Simulation summary

Task: estimate the DFT-r2SCAN result for an O atom (of a hydroxyl; neighbours Ga at 1.95 Å (which has 4 O), In at 2.23 Å (6 O); H at 0.982 Å; 0.98 Å from the defect) at an O vacancy holding two H (charge +2; as one H on metal and a hydroxyl; the missing O was bonded to 1 In and 2 Ga; nearest metals Ga at 1.8 Å, Ga at 1.9 Å, In at 2.3 Å, Ga at 3.1 Å and Ga at 3.3 Å) in amorphous In-Ga oxide (In:Ga = 1:5) (remark: not checked against measurements; a learned potential made the glass; without the cell's charged background, about 0.2 eV higher per unit of positive charge; with the core hole its sign may differ).
Answer: initial-state O 1s binding-energy shift (relative to its element's mean in the defect-free film) 0.79 eV and initial-state O 1s binding-energy shift (relative to the same atom without the defect) 1.35 eV

Task: estimate the DFT-r2SCAN result for an O atom (bonded to 3 In and 1 Zn; 2.60 Å from the defect) at an O vacancy with one H 3.6 Å away (charge -1; as H on metal; the missing O was bonded to 2 In, 1 Ga and 1 Zn; the metals nearest to the vacant site are Zn at 1.8 Å, In at 1.8 Å, Zn at 2.5 Å, In at 2.7 Å and In at 3.5 Å) in amorphous In-Ga-Zn oxide (In:Ga:Zn = 4:1:1) (remark: not checked against measurements; a learned potential made the glass; it may ionize in a larger cell; metals trap two of the electrons, and in HSE06 such forms are almost never as stable as charge +1; without the cell's charged background, about 0.2 eV higher per unit of positive charge; with the core hole its sign may differ).
Answer: initial-state O 1s binding-energy shift (relative to its element's mean in the defect-free film) 0.06 eV and initial-state O 1s binding-energy shift (relative to the same atom without the defect) 0.18 eV

Q: What does DFT-r2SCAN give for an O atom (bonded to 2 In and 2 Ga; 3.91 Å from the defect) at an O vacancy (charge +2; the missing O was bonded to 3 In; nearest metals In at 2.2 Å, In at 2.3 Å, In at 2.5 Å, In at 3.4 Å and In at 3.4 Å) in amorphous In-Ga oxide (In:Ga = 2:1) (remark: not checked against measurements; a learned potential made the glass; without the cell's charged background, about 0.2 eV higher per unit of positive charge; with the core hole its sign may differ)?
A: The initial-state O 1s binding-energy shift (relative to its element's mean in the defect-free film) is 0.85 eV and the initial-state O 1s binding-energy shift (relative to the same atom without the defect) is -0.01 eV.

Task: estimate the DFT-r2SCAN result for an O atom (bonded to 2 Ga and 2 Zn; 3.17 Å from the defect) at an O vacancy holding one H (charge -1; as H on metal; the missing O was bonded to 3 Ga; nearest metals Ga at 1.6 Å, Ga at 1.7 Å, Ga at 2.2 Å, Ga at 3.2 Å and Ga at 3.3 Å) in amorphous oxide of Ga and Zn in the atomic ratio 5:1 (remark: not checked against measurements; a learned potential made the glass; metals trap two of the electrons; without the cell's charged background, about 0.2 eV higher per unit of positive charge; with the core hole its sign may differ).
Answer: initial-state O 1s binding-energy shift (relative to its element's mean in the defect-free film) 0.43 eV and initial-state O 1s binding-energy shift (relative to the same atom without the defect) 0.03 eV

Q: What does DFT-r2SCAN give for an O atom (bonded to 2 Ga and 1 Zn; 3.37 Å from the defect) at interstitial H (charge +1; as a hydroxyl; nearest metals Zn at 2.4 Å, Zn at 2.6 Å, Zn at 3.1 Å, Ga at 3.1 Å and Zn at 3.1 Å) in amorphous oxide of Ga and Zn in the atomic ratio 1:5 (remark: not checked against measurements; a learned potential made the glass; without the cell's charged background, about 0.2 eV higher per unit of positive charge; with the core hole its sign may differ)?
A: The initial-state O 1s binding-energy shift (relative to its element's mean in the defect-free film) is -0.17 eV and the initial-state O 1s binding-energy shift (relative to the same atom without the defect) is 0.01 eV.

Q: What does DFT-r2SCAN give for an O atom (bonded to 3 In; 2.69 Å from the defect) at interstitial H (charge -1; as H on metal; nearest metals In at 1.7 Å, In at 2.0 Å, In at 3.0 Å, In at 3.3 Å and In at 3.4 Å) in amorphous oxide of In and Ga in the atomic ratio 3:1 (remark: not checked against measurements; a learned potential made the glass; usually not the lowest form at this charge; without the cell's charged background, about 0.2 eV higher per unit of positive charge; with the core hole its sign may differ)?
A: The initial-state O 1s binding-energy shift (relative to its element's mean in the defect-free film) is -0.42 eV and the initial-state O 1s binding-energy shift (relative to the same atom without the defect) is -0.36 eV.

Q: What does DFT-r2SCAN give for an O atom (bonded to 1 In, 1 Ga and 1 Zn; 3.80 Å from the defect) at an O vacancy with one H 2.6 Å away (charge -1; as H on metal; the missing O was bonded to 3 In and 1 Zn; the metals nearest to the vacant site are In at 1.8 Å, Zn at 2.3 Å, In at 2.3 Å, In at 2.6 Å and Zn at 2.8 Å) in amorphous In-Ga-Zn-O (In:Ga:Zn = 2:1:3) (remark: not checked against measurements; a learned potential made the glass; it may ionize in a larger cell; metals trap two of the electrons, and in HSE06 such forms are almost never as stable as charge +1; without the cell's charged background, about 0.2 eV higher per unit of positive charge; with the core hole its sign may differ)?
A: The initial-state O 1s binding-energy shift (relative to its element's mean in the defect-free film) is 0.11 eV and the initial-state O 1s binding-energy shift (relative to the same atom without the defect) is 0.00 eV.

Task: estimate the DFT-r2SCAN result for an O atom (neighbours Zn at 1.88 Å (which has 4 O), Zn at 1.92 Å (4 O), In at 2.27 Å (6 O), Zn at 2.47 Å (4 O); 2.57 Å from the defect) at an O vacancy with one H 2.9 Å away (charge -1; as H on metal; the missing O was bonded to 4 Zn; the metals nearest to the vacant site are Zn at 1.1 Å, Zn at 1.6 Å, Zn at 2.2 Å, Zn at 3.2 Å and Zn at 3.3 Å) in amorphous In-Ga-Zn-O (In:Ga:Zn = 1:1:4) (remark: not checked against measurements; a learned potential made the glass; metals trap two of the electrons, and in HSE06 such forms are almost never as stable as charge +1; includes a lasting rearrangement of the glass; without the cell's charged background, about 0.2 eV higher per unit of positive charge; with the core hole its sign may differ).
Answer: initial-state O 1s binding-energy shift (relative to its element's mean in the defect-free film) -0.63 eV and initial-state O 1s binding-energy shift (relative to the same atom without the defect) -0.89 eV

Q: What does DFT-r2SCAN give for an O atom (bonded to 3 In; 2.77 Å from the defect) at an O vacancy holding two H (charge 0; as two H on metals; the missing O was bonded to 2 In and 2 Zn; nearest metals Zn at 2.1 Å, In at 2.3 Å, In at 2.5 Å, In at 3.0 Å and Zn at 3.3 Å) in amorphous oxide of In and Zn in the atomic ratio 2:1 (remark: not checked against measurements; a learned potential made the glass; includes a lasting rearrangement of the glass; with the core hole its sign may differ)?
A: The initial-state O 1s binding-energy shift (relative to its element's mean in the defect-free film) is -0.27 eV and the initial-state O 1s binding-energy shift (relative to the same atom without the defect) is -0.04 eV.

Q: What does DFT-r2SCAN give for an O atom (of a hydroxyl; neighbours Ga at 1.95 Å (which has 3 O), Zn at 2.05 Å (4 O); H at 0.970 Å; 0.97 Å from the defect) at interstitial H (charge -1; as a hydroxyl; nearest metals Ga at 2.5 Å, Zn at 2.6 Å, Zn at 2.7 Å, Ga at 2.7 Å and Ga at 3.6 Å) in amorphous oxide of Ga and Zn in the atomic ratio 1:1 (remark: not checked against measurements; a learned potential made the glass; metals trap two of the electrons; includes a lasting rearrangement of the glass; without the cell's charged background, about 0.2 eV higher per unit of positive charge; with the core hole its sign may differ)?
A: The initial-state O 1s binding-energy shift (relative to its element's mean in the defect-free film) is 0.88 eV and the initial-state O 1s binding-energy shift (relative to the same atom without the defect) is 1.40 eV.

Task: estimate the DFT-r2SCAN result for an O atom (bonded to 1 In and 2 Zn; 3.87 Å from the defect) at an O vacancy (charge +2; the missing O was bonded to 1 In, 1 Ga and 1 Zn; nearest metals Ga at 1.9 Å, Zn at 2.0 Å, In at 2.6 Å, Ga at 3.3 Å and Ga at 3.3 Å) in amorphous In-Ga-Zn-O (In:Ga:Zn = 2:1:2) (remark: not checked against measurements; a learned potential made the glass; includes a lasting rearrangement of the glass; without the cell's charged background, about 0.2 eV higher per unit of positive charge; with the core hole its sign may differ).
Answer: initial-state O 1s binding-energy shift (relative to its element's mean in the defect-free film) -0.18 eV and initial-state O 1s binding-energy shift (relative to the same atom without the defect) 0.08 eV

Q: What does DFT-r2SCAN give for an O atom (bonded to 1 In and 3 Zn; 3.19 Å from the defect) at an O vacancy holding one H (charge -1; as H on metal; the missing O was bonded to 4 Zn; nearest metals Zn at 1.7 Å, Zn at 1.7 Å, Zn at 1.9 Å, Zn at 2.3 Å and Zn at 3.2 Å) in amorphous oxide of In and Zn in the atomic ratio 1:2 (remark: not checked against measurements; a learned potential made the glass; it may ionize in a larger cell; metals trap two of the electrons, and in HSE06 such forms are almost never as stable as charge +1; without the cell's charged background, about 0.2 eV higher per unit of positive charge; with the core hole its sign may differ)?
A: The initial-state O 1s binding-energy shift (relative to its element's mean in the defect-free film) is -0.47 eV and the initial-state O 1s binding-energy shift (relative to the same atom without the defect) is -0.10 eV.

Task: estimate the DFT-r2SCAN result for an O atom (bonded to 1 In and 3 Zn; 3.56 Å from the defect) at an O vacancy (charge +2; the missing O was bonded to 3 In and 1 Zn; nearest metals In at 2.3 Å, In at 2.4 Å, In at 2.7 Å, Zn at 2.8 Å and Zn at 3.2 Å) in amorphous oxide of In and Zn in the atomic ratio 1:5 (remark: not checked against measurements; a learned potential made the glass; without the cell's charged background, about 0.2 eV higher per unit of positive charge; with the core hole its sign may differ).
Answer: initial-state O 1s binding-energy shift (relative to its element's mean in the defect-free film) 0.98 eV and initial-state O 1s binding-energy shift (relative to the same atom without the defect) 0.23 eV

Task: estimate the DFT-r2SCAN result for an O atom (bonded to 1 In, 1 Ga and 2 Zn; 3.88 Å from the defect) at interstitial H (charge -1; as a hydroxyl; nearest metals Zn at 2.3 Å, Zn at 2.4 Å, Ga at 2.6 Å, In at 2.6 Å and In at 3.0 Å) in amorphous In-Ga-Zn-O (In:Ga:Zn = 1:3:2) (remark: not checked against measurements; a learned potential made the glass; metals trap two of the electrons, and in HSE06 such forms are almost never as stable as charge +1; without the cell's charged background, about 0.2 eV higher per unit of positive charge; with the core hole its sign may differ).
Answer: initial-state O 1s binding-energy shift (relative to its element's mean in the defect-free film) 0.42 eV and initial-state O 1s binding-energy shift (relative to the same atom without the defect) 0.09 eV

Q: What does DFT-r2SCAN give for an O atom (bonded to 3 Ga; 2.68 Å from the defect) at an O vacancy (charge +2; the missing O was bonded to 3 Ga; nearest metals Ga at 1.9 Å, Ga at 2.1 Å, Ga at 2.4 Å, Ga at 3.5 Å and Ga at 3.5 Å) in amorphous Ga2O3 (remark: not checked against measurements; a learned potential made the glass; without the cell's charged background, about 0.2 eV higher per unit of positive charge; with the core hole its sign may differ)?
A: The initial-state O 1s binding-energy shift (relative to its element's mean in the defect-free film) is 0.19 eV and the initial-state O 1s binding-energy shift (relative to the same atom without the defect) is 0.40 eV.

Q: What does DFT-r2SCAN give for an O atom (neighbours Ga at 1.82 Å (which has 4 O), Ga at 1.87 Å (4 O), In at 2.24 Å (6 O); 2.72 Å from the defect) at an O vacancy holding one H (charge +1; as H on metal; the missing O was bonded to 2 Ga and 1 Zn; nearest metals Ga at 1.6 Å, Zn at 2.6 Å, Ga at 2.7 Å, Ga at 2.9 Å and Ga at 3.1 Å) in amorphous In-Ga-Zn-O (In:Ga:Zn = 1:2:1) (remark: not checked against measurements; a learned potential made the glass; without the cell's charged background, about 0.2 eV higher per unit of positive charge; with the core hole its sign may differ)?
A: The initial-state O 1s binding-energy shift (relative to its element's mean in the defect-free film) is 0.49 eV and the initial-state O 1s binding-energy shift (relative to the same atom without the defect) is 0.51 eV.